Formula  System  Method  Remark  ¹⁷O quadrupolar coupling constant C_Q [MHz]
amorphous InGaZnO4 of low density (4.75 g/cm³)  O atom (bonded to 2 In and 1 Ga at 1.84 to 2.13 Å), defect-free, quenched sample 4  LAK on r2SCAN geometries  such values missed their lab check; a learned potential made the glass  4.03